SnGe9 (space group I-4m2)
functional: MACE-MPA-0 (machine-learned potential)
volume: 24.4 Å³ per atom

NbNi2Si2 (space group I4/mmm)
functional: PBEsol
volume: 12.7 Å³ per atom